Simulation summary

## hydroxylated (001) face of monoclinic-phase HfO2 bearing 7.6 bridging OH groups per square nanometer, surface Hf atom (bonded to 6 O, and to O of the adsorbate; 1.1 Å below the adsorbate-free surface's top heavy atom) beside reacted hexafluoroacetylacetone (enol) (split into C5HF6O2 (on Hf) and H (on O)), surface coverage 0.95 nm⁻²
r²SCAN+rVV10 results
remark: other products may be lower
min. Hf-O bond distance: 2.05 Å
max. Hf-O bond distance: 2.26 Å
Hf(surface)-O(adsorbate) bond distance: 2.21 Å